{"formula": "α′-Ag3In", "sg": "Pm-3m", "case": "(311) surface, 7.5 Å film", "xc": "r2SCAN", "remark": "doubtful", "density of states N(E) averaged over approximately E_F ± 0.2 eV [states/eV per atom]": 0.350}
{"formula": "Mg3Pd2AuGa3", "sg": "#189", "case": "In-on-Mg substitution, site fraction 1/9", "xc": "PBEsol", "remark": "doubtful", "density of states N(E) averaged over approximately E_F ± 0.4 eV [states/eV per atom]": 0.288}
{"formula": "Ba4Zn3Ge", "sg": "Pmm2", "xc": "r2SCAN", "unit-cell edge length a [angstrom]": 4.592, "unit-cell edge length b [angstrom]": 5.225, "cell parameter along the c axis [angstrom]": 11.43}
{"formula": "Ga7AlAs8", "sg": "#35", "case": "C-on-As substitution (site 1 of 4), site fraction 1/16", "xc": "r2SCAN", "unit-cell edge length a [angstrom]": 7.886, "unit-cell edge length b [angstrom]": 15.84, "cell parameter along the c axis [angstrom]": 5.607, "average distance from the dopant site to its 4 nearest neighbors [angstrom]": 2.027, "ΔV/V (per-atom volumes) [%]": -3.806}